Simulation summary

At the PBE0-D3(BJ)/SMD//B3LYP-D4 level, the aqueous cleavage of the Si-C bond of Si(OH)3-CH2SiH3 (a cluster model of SiC or SiCO) by HF with H3O⁺ (3 additional explicit water molecules, 1 M preassociated etchant, direct pathway without an adduct, not the lowest pathway found) (remark: this method missed its lab check) shows a Gibbs energy barrier at 25 °C (largest rise from the reactants or any minimum reached first) of 145.1 kJ/mol.
At the ωB97M-V/SMD//B3LYP-D4 level, Ge-Si bond oxidation in an aqueous medium with ClO⁻ as the oxidant (SiGe represented by a Ge(SiH3)(OH)2-SiH3 cluster) (1 M etchant, +3 explicit H2O, multi-step oxidation) (remark: this method missed its lab check; ωB97M-V's barriers for Ge and SiGe are far above those from measured etch rates) shows a Gibbs energy barrier at 25 °C (largest rise from the reactants or any minimum reached first) of 41.7 kJ/mol, a log10 of the Eyring rate per bond in s⁻¹ (25 °C, 1 mol/L of etchant) of 5.5 and a log10 of the second-order Eyring rate constant per bond in L mol⁻¹ s⁻¹ (25 °C, dilute limit) of 5.5.
At the LC-ωPBE-D3(BJ)/SMD//B3LYP-D4 level, the Ge(OH)3-OSi(OH)3 + H3O⁺ acid hydrolysis reaction (aqueous, Ge-O cleavage, SiGe oxide cluster model) (plus 3 explicit H2O, etchant conc. 1 M, proceeding associatively) (remark: this method missed its lab check; probably too high, as the hydronium must stay beside the bond) shows a Gibbs energy barrier at 25 °C (largest rise from the reactants or any minimum reached first) of 71.2 kJ/mol and a log10 of the Eyring rate per bond in s⁻¹ (25 °C, 1 mol/L of etchant) of 0.3.
At the LC-ωPBE-D3(BJ)/SMD//B3LYP-D4 level, aqueous Si-N scission with H3PO4 as the etching species (Si(NH2)3-NHSi(CH3)3 cluster for SiCN) (plus 3 explicit H2O, etchant conc. 1 M, proceeding associatively) (remark: this method missed its lab check; probably overstates the barrier, as another protonated group would leave first; ωB97M-V's Si-N barriers are far below those from measured etch rates) shows a Gibbs energy barrier at 25 °C (largest rise from the reactants or any minimum reached first) of 55.8 kJ/mol and a log10 of the Eyring rate per bond in s⁻¹ (25 °C, 1 mol/L of etchant) of 3.0.
At the PBE0-D3(BJ)/SMD//B3LYP-D4 level, germanium–hydrogen bond cleavage by HF in aqueous media for germanium modeled as a Ge(GeH3)3–H cluster (3 more waters included explicitly, 1 mol dm⁻³ etchant, proceeds directly with no adduct) (remark: this method missed its lab check; ωB97M-V's barriers for Ge and SiGe are far above those from measured etch rates) shows a Gibbs energy barrier at 25 °C (largest rise from the reactants or any minimum reached first) of 144.3 kJ/mol and a log10 of the Eyring rate per bond in s⁻¹ (25 °C, 1 mol/L of etchant) of -12.5.
According to ωB97M-V/C-PCM//B3LYP-D4, the aqueous cleavage of the Ti-N bond of Ti(NH2)3-NHTi(NH2)3 (a cluster model of a nitrogen-rich nitride of Ti) by H3PO4 (3 additional explicit water molecules, 1 M etchant, pathway in which the metal first binds the incoming group) (remark: this method missed its lab check; rough, as its top isn't a saddle; the metal has fewer neighbors than in many solids, so may react far more easily than its film; the metal may hold too few waters; ωB97M-V's barriers on metals are below measured ones; forms with a further bridge, which can be much lower, were left out) has a Gibbs energy barrier at 25 °C (largest rise from the reactants or any minimum reached first) of 58.3 kJ/mol and a log10 of the Eyring rate per bond in s⁻¹ (25 °C, 1 mol/L of etchant) of 2.6.
At the r2SCAN-D4/SMD//B3LYP-D4 level, the aqueous cleavage of the Si-O bond of Si(CH3)3-OSiH3 (a cluster model of a low-k organosilicate) by H3PO4 (3 further explicit waters, etchant at 1 mol/L, direct path with no adduct) (remark: this method missed its lab check) shows a Gibbs energy barrier at 25 °C (largest rise from the reactants or any minimum reached first) of 103.8 kJ/mol and a log10 of the Eyring rate per bond in s⁻¹ (25 °C, 1 mol/L of etchant) of -5.4.
At the ωB97M-V/SMD//B3LYP-D4 level, the H3O⁺-promoted hydrolysis of the Si–N bond of the Si3N4 model cluster Si(NH2)2(OH)-N(SiH3)2 in water (3 additional explicit water molecules, 1 M etchant, associative pathway, not the lowest path found) (remark: this method missed its lab check; ωB97M-V's Si-N barriers are far below those from measured etch rates) shows a Gibbs energy barrier at 25 °C (largest rise from the reactants or any minimum reached first) of 83.1 kJ/mol.
At the ωB97M-V/C-PCM//B3LYP-D4 level, Si–O bond scission in Si(OSiH3)2(CH3)-OSiH3, a molecular model of low-k organosilicate glass, via acidic hydrolysis with H3O⁺ in water (plus 3 explicit H2O, etchant conc. 1 M, proceeding associatively) (remark: this method missed its lab check; probably too high, as the hydronium must stay beside the bond) shows a Gibbs energy barrier at 25 °C (largest rise from the reactants or any minimum reached first) of 99.9 kJ/mol and a log10 of the Eyring rate per bond in s⁻¹ (25 °C, 1 mol/L of etchant) of -4.7.
According to PBE0-D3(BJ)/SMD//B3LYP-D4, the aqueous cleavage of the In-O bond of In(OH)2(H2O)-OGa(OH)2(H2O) (a cluster model of an oxide of In, Ga, Zn or Sn, such as IGZO or ITO) by HF (3 further explicit waters, etchant at 1 mol/L, a path on which the metal first binds the new group) (remark: this method missed its lab check; the metal has fewer neighbors than in many solids, so may react far more easily than its film; the metal may hold too few waters; ωB97M-V's barriers on metals are below measured ones; forms with a further bridge, which can be much lower, were left out) has a Gibbs energy barrier at 25 °C (largest rise from the reactants or any minimum reached first) of 40.7 kJ/mol and a log10 of the Eyring rate per bond in s⁻¹ (25 °C, 1 mol/L of etchant) of 5.7.
According to r2SCAN-D4/SMD//B3LYP-D4, the aqueous cleavage of the Sb-O bond of Sb(OH)2-OSb(OH)2 (a cluster model of the native oxide of a III-V compound of Sb) by HF (+3 explicit H2O, 1 M etchant, associative route, 2nd alternative to the lowest route found) (remark: this method missed its lab check; rough, as a constrained structure stands in for a saddle) has a Gibbs energy barrier at 25 °C (largest rise from the reactants or any minimum reached first) of 38.3 kJ/mol.
At the r2SCAN-D4/SMD//B3LYP-D4 level, the oxidative attack of aqueous H2O2, accompanied by the F⁻ ion, on the Ge–Si bond of the SiGe model cluster GeH2(SiH3)-SiH3 (stepwise oxidation mechanism, with 3 additional explicit waters, etchant as a preformed complex at 1 M) (remark: this method missed its lab check; ωB97M-V's barriers for Ge and SiGe are far above those from measured etch rates) shows a Gibbs energy barrier at 25 °C (largest rise from the reactants or any minimum reached first) of 70.3 kJ/mol and a log10 of the Eyring rate per bond in s⁻¹ (25 °C, 1 mol/L of preassociated etchant) of 0.5.